DFT results

Task: estimate the r2SCAN result for a neutral Al vacancy in Rh3Zn2Al (Cmmm) (36-atom cell).
Answer: D(E) averaged from about 0.4 eV below to about 0.4 eV above E_F 0.560 states/eV per atom

Task: estimate the PBEsol result for the (100) facet of TaFePb₂O₆ (I4/m, No. 87) (8.4 Å film) (remark: not the ground state).
Answer: surface energy σ 0.98 J/m2

Q: What does PET-OMat-S+D3(BJ) (machine-learned potential) give for Bi₅As₃Te₆ (Pm, No. 6)?
A: The G_H is 18.47 GPa, the Young's modulus (Voigt–Reuss–Hill average) is 48.37 GPa, the largest normal-mode wavenumber at the simulation cell's Brillouin-zone center is 173.0 cm⁻¹, the E_mix (ref. Bi₄Te₃ and As₄Te₃, both R-3m) is 47.38 meV per atom, the ν (Hill average) is 0.310 and the polycrystalline longitudinal elastic wave velocity v_l is 2.911 km s⁻¹.

Q: What does PBEsol give for the (001) facet of CuPt₂ (Cmcm, No. 63) (7.7 Å film)?
A: The vacuum work function is 5.43 eV.

Q: What does PBEsol give for Ca2MgAg3 (P-3m1)?
A: The volume is 22.1 Å3/atom.

Q: What does PBEsol give for Sb at the Sn position (SbSn) (4-fold site) in Sn₃GaAg₄Sr₂ (C222, No. 21) (1 in 9) (remark: doubtful: the k-mesh, or the interpolation on it, may be too coarse)?
A: The cell parameter a is 6.403 Å, the unit cell dimension b is 6.413 Å and the c-axis lattice parameter is 11.62 Å.

Q: What does r2SCAN give for the (110) facet of Au₂ZrMg₃ (Pmc2₁, No. 26) (4.0 Å film) (remark: doubtful: it includes the strain energy of another functional's geometry)?
A: The surface energy σ is 1.22 J/m2.

Q: What does mBEEF give for the (010) facet of TiInAgS₃ (Cmcm, No. 63) (22.7 Å film) (remark: doubtful: it includes the strain energy of another functional's geometry)?
A: The surface energy σ is 0.42 J/m2.

Task: estimate the MS-PBEl result for L12 Ni₃Pt (Pm-3m, No. 221).
Answer: D(E) averaged from about 0.4 eV below to about 0.4 eV above E_F 1.121 states/eV per atom, spin polarisation near the Fermi level -62.96 % and largest local spin magnetic moment μ_spin 0.851 μ_B

Q: What does HISS give for ZnAgCuPt₆ (Fmm2, No. 42)?
A: The D(E) averaged from about 0.4 eV below to about 0.4 eV above E_F is 0.475 states/eV per atom and the E_mix (ref. Pt₆Cu₂Zn and Pt₆Ag₂Zn, both Fmmm) is 12.60 meV per atom.

Q: What does r2SCAN give for Ca2IrPtSn4 (Amm2)?
A: The calculated density is 8.664 g/cm³, the average nearest-neighbour interatomic distance is 2.824 Å, the cell parameter a is 7.597 Å, the unit cell dimension b is 4.360 Å, the c-axis lattice parameter is 10.91 Å and the mean bond length at the Ca site for 13-fold coordination is 3.357 Å.

Q: What does r2SCAN give for Y substituting for Hf (site 1 of 2) in Hf4MoC5 (R-3m) (1 in 16) (remark: doubtful: the cells may differ in a second way, such as a distortion that only some of them made, so their differences needn't come from the stated change)?
A: The cell parameter a is 3.256 Å, the c-axis lattice parameter is 39.77 Å, the ⟨d⟩ from the doped site to its 6 NNs is 2.407 Å and the relative change in mean atomic volume is 1.450 %.

Q: What does r2SCAN give for the (100) facet of Ag₂ThBa₂Se₅ (C2/m, No. 12) (12.7 Å film)?
A: The electron affinity (EA) is 3.04 eV.

Q: What does PBEsol give for InMgSr₄Ba₂ (P4mm, No. 99)?
A: The D(E) averaged from about 0.4 eV below to about 0.4 eV above E_F is 1.108 states/eV per atom.

Task: estimate the HSE06 result for MoV₂TiO₁₀ (P4, No. 75).
Answer: calculated widest band gap in the vicinity of the Fermi level 2.600 eV and calculated HOMO-LUMO gap 2.600 eV

Task: estimate the r2SCAN result for the (110) facet of L21 AlAu₂Sc (6.9 Å film).
Answer: surface energy σ 1.18 J/m2

Task: estimate the r2SCAN+SOC result for Sb at the Sn position (SbSn) (site 1 of 4) in Sn₂Si₃ (Cm, No. 8) (1 in 12).
Answer: D(E) averaged from about 0.4 eV below to about 0.4 eV above E_F 0.188 states/eV per atom

Q: What does r2SCAN give for the (101) facet of Cs₂SeF₄Cl₂ (I4/m, No. 87) (11.6 Å film)?
A: The electron affinity (EA) is 2.91 eV.

Q: What does r2SCAN give for a neutral O interstitial (Oᵢ) in AgAu₂ (I4/mmm, No. 139) (27-atom cell)?
A: The maximum host-atom displacement Δr_max is 0.210 Å.

Task: estimate the r2SCAN result for a neutral Al vacancy (VAl) in AlGa₂PSb₂ (I-4m2, No. 119) (30-atom cell, from the pure elements).
Answer: defect formation enthalpy ΔH_f 2.38 eV

Task: estimate the r2SCAN result for Cd₆STe₅ (C222, No. 21).
Answer: cell parameter a 6.449 Å, unit cell dimension b 19.29 Å and c-axis lattice parameter 6.446 Å

Q: What does PET-OMat-S+D3(BJ) (machine-learned potential) give for a neutral Sn self-interstitial (Snᵢ) in HgSnCs₂Br₆ (Fm-3m, No. 225) (40-atom cell, from the pure elements)?
A: The defect formation enthalpy ΔH_f is 1.19 eV.

Task: estimate the HSE06 result for the (100) facet of HgZrS₂ (C2/c, No. 15) (6.2 Å film).
Answer: electron affinity (EA) 4.30 eV

Q: What does TASK give for a neutral H self-interstitial (Hᵢ) in AgCN₄H₄ (P-1, No. 2) (40-atom cell)?
A: The net spin magnetisation per cell is 1 μ_B.

Q: What does r2SCAN+SOC give for a slab model of the (11-20) surface of Y₂C (about 7 Å thick, with Lu for the outermost Y)?
A: The vacuum work function is 2.93 eV.

Task: estimate the vdW-DF-C09 result for the (001) facet of V₃Ti (Cmcm, No. 63) (10.5 Å film).
Answer: vacuum work function 4.08 eV

Q: What does SCAN give for the (001) facet of α-Mg₂C₃ (3.7 Å film)?
A: The valence band maximum below the vacuum level is 3.98 eV.

Task: estimate the SG4 result for Pd4AgAu3Zn2 (Amm2).
Answer: volume 15.1 Å3/atom

Q: What does HISS give for La at the Sr position (LaSr) in Zn₄AuSr₂Ge₃ (C222, No. 21) (1 in 6)?
A: The D(E) averaged from about 0.4 eV below to about 0.4 eV above E_F is 0.231 states/eV per atom.

Q: What does r2SCAN+rVV10 give for a neutral Mo vacancy in MoFeIr6 (P4/mmm) (32-atom cell) (remark: not the ground state)?
A: The D(E) averaged from about 0.4 eV below to about 0.4 eV above E_F is 0.776 states/eV per atom, the spin polarisation near the Fermi level is 13.29 % and the largest local spin magnetic moment μ_spin is 3.360 μ_B.

Q: What does HSE06 give for Sn substituting for Ge in CaGeO3 perovskite (Pnma) (1 in 8)?
A: The calculated widest band gap in the vicinity of the Fermi level is 3.935 eV and the calculated HOMO-LUMO gap is 3.935 eV.

Task: estimate the r2SCAN result for the (010) facet of Cu₂NiRh (C2/m, No. 12) (3.8 Å film) (remark: doubtful).
Answer: surface energy σ 2.10 J/m2